First-principles data

r2SCAN run on monoclinic Ti9Mg6N16 in #10, interstitial Cu atom (remark: may include the filling of a band) finished: binding energy of a single interstitial Cu atom = 0.24 eV